At the r2SCAN level, Y3S4 [#12] shows a mean Bader basin volume (Y) of 14.8 Å³ and a mean Bader basin volume (S) of 31.5 Å³. At the r2SCAN level, Cu5Ga2Al [#139] shows a reflectance (450 nm) of 63 %, a reflectance (550 nm) of 67 %, a reflectance (633 nm) of 67 % and a reflectance (650 nm) of 68 %. At the r2SCAN+rVV10 level, Cs2KAu3As2 [#166] shows a distance to the next valence band of 0.09 eV. At the r2SCAN+U+rVV10 level, Rb2TlFeCl6 [#166] shows an energy above hull of 42 meV/atom, a density of 3.48 g/cm³ and a formation energy with spin-orbit coupling of -1.548 eV/atom. At the r2SCAN level, Mn24Al5 [#217] shows a volume of 13.5 Å³ per atom. According to r2SCAN, SrZrF6 [#225] has an energy of formation of -4.11 eV per atom. At the r2SCAN level, BaPt2In2 [C2/c] shows an absorption of a small sphere in water (400 to 700 nm) of 24 μm²/μm³ and an absorption of a small sphere in water (700 to 1350 nm) of 6.1 μm²/μm³. According to r2SCAN, RuInSn2 [#63] has a field gradient Vzz (Ru) of -3.08 ×10²¹ V/m², a field gradient's asymmetry (Ru) of 0.46, a quadrupole coupling size (Ru) of 34.3 MHz, a highest NQR line (Ru) of 9.90 MHz, a field gradient Vzz (In) of 21.3 ×10²¹ V/m² and a field gradient's asymmetry (In) of 0.91. According to r2SCAN, Mg4Ag3 [#148] has an elastic constant (C11) of 124 GPa, an elastic constant (C12) of 43.3 GPa, an elastic constant (C13) of 28.0 GPa, an elastic constant (C33) of 135 GPa, an elastic constant (C44) of 26.8 GPa and an elastic constant (C14) of -10.7 GPa. At the r2SCAN level, ZnSc4N2S [#187] shows a field gradient Vzz (Zn) of -10.1 ×10²¹ V/m², a field gradient's asymmetry (Zn) of 0.00, a quadrupole coupling size (Zn) of 29.9 MHz, a highest NQR line (Zn) of 8.97 MHz, a field gradient Vzz (N) of 0.09 ×10²¹ V/m² and a field gradient's asymmetry (N) of 0.00. According to r2SCAN, MnPt7 [#225] has a nearest neighbours (Mn–Pt) of 2.78 Å and a nearest neighbours (Pt–Pt) of 2.78 Å. At the r2SCAN+rVV10 level, (NH4)4HgBr6 [P4/mnc] shows an energy of formation of -0.59 eV per atom.